Calculated properties

HgTh2N2 (space group #139) / DFT (r2SCAN) / density ρ: 10.59 g cm⁻³ / energy relative to competing phases: -34 meV per atom / E_coh: 5.90 eV/atom / electronic density of states at the Fermi level N(E_F): 0.32 per eV per atom